Calculated properties

Within r²SCAN with HSE06 band edges, a Fe-for-Ti substitution (FeTi) in Pb2ZrTiO6 in R3m (optimal growth conditions for forming the defect) (remark: further charges may be stable) is found to have a defect formation enthalpy with the Fermi energy at midgap of 0.01 eV.